{"formula": "Li6FeV(CO3)2(PO4)2", "sg": "Pm", "xc": "r2SCAN+U shifted to the HSE06 gap", "direct optical absorption onset E_onset at 1 μm⁻¹ [eV]": 4.53, "calculated optical absorption onset relative to Eg [eV]": 1.17, "direct optical absorption onset E_onset at 10 μm⁻¹ [eV]": 6.67, "direct contribution to the absorption coefficient at 589 nm [per μm]": 0.00, "η_max of an ideal 0.5 μm thick solar cell (direct transitions only) [%]": 0.1}
{"formula": "C24H30N6O6S2", "sg": "P-1", "xc": "r2SCAN+rVV10 shifted to the HSE06 gap", "direct optical absorption onset E_onset at 1 μm⁻¹ [eV]": 2.85, "calculated optical absorption onset relative to Eg [eV]": 0.00, "direct optical absorption onset E_onset at 10 μm⁻¹ [eV]": 2.93, "direct contribution to the absorption coefficient at 589 nm [per μm]": 0.00, "η_max of an ideal 0.5 μm thick solar cell (direct transitions only) [%]": 3.6}